First-principles data

gaseous TaCl2I⁻, quartet, anion of: dichloroiodotantalum; ωB97X-D3(BJ); Ta–Cl distance (center to ligand): 2.377 Å; Ta-I internuclear distance: 2.707 Å; Cl–Ta–Cl angle: 117 °; angle subtended at Ta by Cl and I: 122 °
(Ga, Sb) co-doped rutile TiO<sub>2</sub> with 2 Ga and 2 Sb on Ti sites in 8 formula units, lowest arrangement found, stress-free, space group Cmmm, the ideal rutile cell's axes a ≤ b, single domain at 0 K and fixed strain; r2SCAN+rVV10 with PBEsol's Born charges and ε∞ (remark: this method missed its lab check; undoped rutile TiO2 comes out much too soft); relative permittivity ε<sub>r</sub> in the c direction from the D–E chord between ±1 MV/cm: 78.9; electric-field-induced polarisation in the c direction at 1 MV/cm: 6.90 μC/cm2; c-axis energy storage density (ESD) at 1 MV/cm: 3.32 J/cm³
gaseous GeH2(OMe), name: dihydrido(methoxo)germanium; ωB97M-V//ωB97X-D3(BJ); proportion of Ge 4p character in the extra electron's orbital in the optimised anion structure: 62 %; proportion of Ge 4s character in the extra electron's orbital in the optimised anion structure: 20 %; proportion of H 1s character in the extra electron's orbital in the optimised anion structure: 14 %; RMS radius of the excess-electron orbital in the relaxed anion: 1.8 Å
gaseous Si2H3, name: disilenyl radical; binary-encounter-Bethe (BEB) theory on Hartree-Fock orbitals with an ωB97M-V threshold (remark: not checked against measurements); total electron impact ionisation cross-section at 70 eV: 8.73 Å²; total electron impact ionisation cross-section at 100 eV: 7.86 Å²; total electron impact ionisation cross-section at 200 eV: 5.59 Å²; total electron impact ionisation cross-section at 500 eV: 3.01 Å²; total electron impact ionisation cross-section at 1000 eV: 1.76 Å²